First-principles data

## a-HfO2/a-SiO2 stack, O atom (bonded to 1 O at 1.45 Å and 2 Hf at 2.21 to 2.24 Å; 2.8 Å from the defect's centre; 3.0 Å into the amorphous HfO2 from the interface) at interstitial O (charge +2; 1.8 Å into the amorphous HfO2 from the interface) in a stack
HSE06 ΔSCF results
remark: atoms' shifts narrowly missed their lab check; one small model of the interface; includes a wider rearrangement of the stack; atoms move off their sites
core-level O 1s binding-energy shift (relative to the same atom without the defect): 3.91 eV

## cluster of 2 Fe atoms on the clean rutile TiO2(110) surface, lowest-energy isomer identified, without surface reaction
rev-vdW-DF2 results
remark: the same calculation in r2SCAN+rVV10 missed its lab check; depends on the slab's thickness
binding energy per atom against isolated adatoms (positive if bound): 0.07 eV
energy to detach one atom as an isolated adatom: 0.15 eV
energy per atom relative to the bulk metal: 2.07 eV
binding energy per atom against free atoms (positive if bound): 2.96 eV

## cubic SrTiO3 (Pm-3m) doped with Y on 6.25% of the Sr sites (1.0×10²¹ cm⁻³), non-SOC calculation, ordered array of neutral impurities, host at its undoped r2SCAN lattice constants
LAK on r²SCAN geometries results
remark: the same calculation in HSE06 missed its lab check; forms that distort the whole host were lower
Fermi level above the valence band edge: 2.748 eV
optical effective mass of the electrons: 0.782 m_e
unscreened plasma energy: 1.36 eV

## formation of RhH(NH2)2(PF3)3 from RhH(PF3)3 and N2H4 by gas-phase oxidative addition
ωB97X-D3(BJ) results
Hirshfeld charge on the Rh in the first reactant: -0.06 e
N-N distance (reacting bond in the second reactant): 1.42 Å
N-N Mayer bond order (reacting bond in the second reactant): 1.08
Hirshfeld charge on the N at the reaction site in the second reactant: -0.23 e

## Ge-Si bond-breaking step in wet etching of SiGe (modeled by the GeF3-SiH3 cluster) by liquid water, 3 additional explicit water molecules, pure water, associative mechanism
r²SCAN-D4/SMD//B3LYP-D4 results
remark: this method missed its lab check; ωB97M-V's barriers for Ge and SiGe are far above those from measured etch rates
log10 of the Eyring rate per bond in s⁻¹ (25 °C, in pure water): -14.6

## the reaction Si3H8* → SiH3SiH2* + SiH3* on Si-terminated TaSi2(10-12) precovered with 15.7 F per nm², 1.53 nm² cell
harmonic transition-state theory on r²SCAN+rVV10//rev-vdW-DF2 results
remark: the same calculation in rev-vdW-DF2 missed its lab check on clean surfaces' barriers; the surface itself rearranges; the layer rearranges into a lower form than its reference; an adsorbed state may be short-lived; it may split as it lands; the layer has a lower arrangement that the search missed; counts from the reactant's rearranged layer; the search may have missed a lower arrangement of the layer; may include a further rebuilding of the surface; no saddle, and the path may rise further
log10 of the forward rate constant in s⁻¹ (200 °C): -16.2
log10 of the forward rate constant in s⁻¹ (300 °C): -10.8
log10 of the forward rate constant in s⁻¹ (400 °C): -7.0

## In-Ga-O in the amorphous phase (In:Ga at. ratio 1:1), 12 O atoms (those within 4 Å of the defect) at an O vacancy (charge +2; the missing O was bonded to 3 In and 1 Ga; nearest metals In at 2.4 Å, In at 2.4 Å, Ga at 2.5 Å, In at 2.6 Å and Ga at 3.1 Å)
r2SCAN results
remark: not checked against measurements; a learned potential made the glass; includes a lasting rearrangement of the glass; without the cell's charged background, about 0.2 eV higher per unit of positive charge
mean initial-state O 1s binding-energy shift (relative to the same atoms without the defect): 0.21 eV

## bare Pd(111), Cl atom (bonded to 3 Pd of the surface) of the adsorbed product of the step MoCl5 → MoCl4* + Cl*, coverage 0.95 per nm²
r²SCAN ΔSCF on r²SCAN+rVV10 geometries results
remark: its lab check passed, but had no case like this; may be in another magnetic state; the product may have lower forms
core-level Cl 2p3/2 binding energy (from the Fermi level, calibrated to one measured line): 197.93 eV

## hydrogenated amorphous silicon carbide (SiC:H) with 42% H (modelled as Si40C44H60), reaction Si-CH3 + H2S → Si-SH + CH4 of one molecule with one Si-CH3 bond, at one 1.89 Å bond picked for a low product, with the attacked Si bonded to 4 C, and the leaving C to 3 H and 1 Si at angles of 104°, 109° and 122° to the bond
r²SCAN+rVV10 results
remark: this method missed its lab check on reaction energies; the glass is a bond-switching model
reaction energy (from the free gas and the empty glass, with the by-product removed to the gas, negative if favourable): -0.96 eV

## aluminum atom replacing tungsten next to a missing sulfur atom in a free-standing 2H-WS2 monolayer
rev-vdW-DF2 results
remark: such values missed their lab check
transition level above valence band (+1/0): 0.02 eV
transition level below conduction band (+1/0): 1.85 eV
transition level relative to the vacuum level (+1/0): -5.91 eV
transition level above valence band (0/-1): 0.96 eV
transition level below conduction band (0/-1): 0.91 eV
transition level relative to the vacuum level (0/-1): -4.97 eV

## cubic SrTiO3 [Pm-3m], manganese interstitial defect, at the chemical-potential limit giving the lowest formation energy, Δμ(Mn) = 0 eV (elemental reference)
r²SCAN with HSE06 band edges results
remark: a lower state may be missing; not checked against measurements
formation energy with Fermi level at valence band top (charge +4): -5.65 eV
formation energy with Fermi level at valence band top (charge +3): -4.93 eV
formation energy with Fermi level at valence band top (charge +2): -2.63 eV
formation energy with Fermi level in mid gap: 0.07 eV

## La2Hf2O7 in the amorphous state, reaction La-O + HF → La-F + H-O of one molecule with one La-O bond, one 2.39 Å bond, chosen for its low-lying saddle point, between the attacked La (bonded to 8 O) and the leaving O (bonded to 1 Hf and 2 La, at 100° and 115° to the bond)
r²SCAN on r²SCAN+rVV10 geometries results
remark: the same calculation in r2SCAN+rVV10 missed its lab check on reaction energies; a learned potential made the glass; other bonds change too; the search is unsure in glasses with a metal; the molecule falls apart with no barrier; the attacked bond doesn't fully break; the energy may include a settling of the glass
reaction energy (from the free gas and the empty glass, negative if favourable): -1.27 eV

## initially bare ZrN(100), after adsorbing 1.2 S per nm², reaction H2S(g) → S(surface) + H2(g), 0.84 nm² cell
rev-vdW-DF2//r²SCAN+rVV10 results
remark: not checked against measurements
mean reaction energy (from zero up to this coverage): -1.52 eV

## the aqueous cleavage of the Si-N bond of Si(NHSiH3)(OH)2-NHSiH3 (a cluster model of silicon nitride) by H2F3⁻, 3 further explicit waters, etchant at 1 mol/L, associative path
ωB97M-V/SMD//B3LYP-D4 results
remark: this method missed its lab check; ωB97M-V's Si-N barriers are far below those from measured etch rates
Gibbs energy barrier at 25 °C (largest rise from the reactants or any minimum reached first): 50.4 kJ/mol
log10 of the Eyring rate per bond in s⁻¹ (25 °C, 1 mol/L of etchant): 4.0
log10 of the second-order Eyring rate constant per bond in L mol⁻¹ s⁻¹ (25 °C, dilute limit): 4.0

## SiF3-SiH3 silicon model cluster with its Si-Si bond oxidized by CH3C(O)OOH + HF in aqueous solution, 1 mol dm⁻³ preassociated etchant, 3 further water molecules treated explicitly, oxidation in more than one elementary step
r²SCAN-D4/SMD//B3LYP-D4 results
remark: this method missed its lab check
Gibbs energy of the reactant complex relative to the separated reactants (25 °C): 21.6 kJ/mol
Gibbs energy of the first transition state relative to the separated reactants (Si-O forms and 3 H transfers, 25 °C): 21.6 kJ/mol
Gibbs energy of the intermediate relative to the separated reactants (adduct, 25 °C): 11.9 kJ/mol
Gibbs energy of the second transition state relative to the separated reactants (Si-O forms, Si-Si breaks and O-O breaks, 25 °C): 10.7 kJ/mol
Gibbs energy of the product complex relative to the separated reactants (25 °C): -537.0 kJ/mol

## hydroxyl-terminated monoclinic HfO2 (-111) (terminal OH: 2.3 nm⁻², bridging OH: 2.3 nm⁻², H2O: 2.3 nm⁻²), F atom (bonded to 2 Hf of the surface; accepting an H bond from O) of reacted hexafluorobutadiene (split into F (on Hf) and C4F5 (on O)), surface coverage 0.76 nm⁻²
HSE06 ΔSCF on r²SCAN+rVV10 geometries results
remark: its lab check passed, but had no case like this; other products may be lower
core-level F 1s binding energy (from the vacuum level of the adsorbate-free surface, calibrated to one measured line): 689.61 eV